Computed values

Calculations on intermediate II of the aqueous-phase hydrolysis of Si–N in Si(NH$_{2}$)$_{3}$–N(CH$_{3}$)SiH$_{3}$ (SiCN cluster) (3 further explicit waters, in pure water, associative path; at this point: adduct) with B3LYP-D4/C-PCM yield a Si-N distance (bond to the leaving group) of 1.755 Å and an angle between the new bond and the bond to the leaving group of 114 degrees.
With ωB97M-V//ωB97X-D3(BJ), we obtain for gaseous NiH(Me-amd) (Me-amd: N,N'-dimethylacetamidinate) (remark: the singlet is spin-contaminated, so the true gap may be twice this) an energy of the singlet relative to the triplet of 22.7 kJ/mol.